DFT results

crystal & case & functional & calculated band gap [eV] \\
\hline
WSeTe & two-dimensional crystal, uniaxially strained by +2.25% along a shortest lattice vector & HSE06@PBE & 1.84 \\